{"formula": "cubic FeGa4Mn4Ni4Ru3", "sg": "P-43m, no. 215", "xc": "DFT-HSE06", "magnetic moment per atom [μ_B/atom]": 1.40}
{"formula": "hexagonal AlAuNb", "sg": "P63/mmc, no. 194", "xc": "DFT-HSE06", "calculated electronic band gap [eV]": 0.00}
{"formula": "hexagonal SSeSnZn", "sg": "P63mc, no. 186", "case": "ε_biax = +1% in the (0001) plane, all other strains zero", "xc": "r2SCAN+rVV10", "effective mass of electrons [m_0]": 0.43}
{"formula": "monoclinic Co2ScTi4Y", "sg": "Pm, no. 6", "case": "under 5 GPa pressure", "xc": "DFT-PBEsol", "density of states N(E) averaged over approximately EF ± 0.2 eV [states/eV per atom]": 1.210}
{"formula": "tetragonal Al3Mo2", "sg": "I4/mmm, no. 139", "case": "under 6 GPa pressure", "xc": "DFT-r2SCAN", "unit-cell parameter a [Å]": 3.280, "cell length c [Å]": 13.68, "ρ_calc [g/cm³]": 6.159, "mean nearest-neighbour distance [Å]": 2.625, "shortest Mo–neighbor distance in the first coordination shell [Å]": 2.550, "first-shell Mo bond distance (max.) [Å]": 2.873}
{"formula": "PbLaAlS4", "sg": "P21/m", "xc": "PET-MAD-S 1.6 (machine-learned potential)", "atomic volume [Å^3/atom]": 24.6}
{"formula": "tetragonal Cd2HgS3", "sg": "I4/mmm, no. 139", "xc": "DFT-r2SCAN", "unit-cell parameter a [Å]": 3.862, "cell length c [Å]": 16.62, "ρ_calc [g/cm³]": 6.989, "mean nearest-neighbour distance [Å]": 2.731}
{"formula": "orthorhombic Al3NbRu4", "sg": "Cmmm, no. 65", "xc": "TPSS", "remark": "doubtful: it includes the strain energy of another functional's geometry", "ΔEf [eV atom⁻¹]": -0.65}
{"formula": "NiAuSb4", "sg": "P4/mmm", "xc": "DFT-r2SCAN", "density of states N(E) averaged over approximately EF ± 0.2 eV [states/eV per atom]": 0.399}
{"formula": "orthorhombic BrGaO", "sg": "Pmmn, no. 59", "xc": "rev-vdW-DF2", "effective mass of electrons [m_0]": 0.26}
{"formula": "rhombohedral Al2GaInP4", "sg": "R3m, no. 160", "xc": "GFN1-xTB (tight binding)", "atomic volume [Å^3/atom]": 22.8}
{"formula": "cubic CoNbTaTi", "sg": "F-43m, no. 216", "xc": "MACE-MPA-0 (machine-learned potential)", "compression modulus [GPa]": 200}
{"formula": "orthorhombic CaO4SnZn2", "sg": "Pmm2, no. 25", "xc": "WC", "calculated lowest direct band-gap energy E_dir [eV]": 2.024}
{"formula": "tetragonal Au4RhSc5", "sg": "P4/mmm, no. 123", "xc": "WC", "density of states N(E) averaged over approximately EF ± 0.2 eV [states/eV per atom]": 0.749}
{"formula": "monoclinic HfSi8Zr3", "sg": "Cm, no. 8", "case": "Imm2-type ordering", "xc": "DFT-PBEsol", "atomic volume [Å^3/atom]": 16.2}
{"formula": "CaPd5", "sg": "F-43m", "xc": "RPA@r2SCAN", "remark": "doubtful: it includes the strain energy of another functional's geometry", "ΔEf [eV atom⁻¹]": -0.30}